r2SCAN+rVV10 gives antiparallel bilayer SnS2 halfway between the AbC AcB and AbC BaC stackings (stacking listed bottom to top, anions in uppercase, under an out-of-plane electric field D/ε0, positive pointing up, fixed atomic positions) (remark: not checked against measurements) an energy relative to AbC AcB stacking at 2 V/nm of 16.49 meV per unit cell.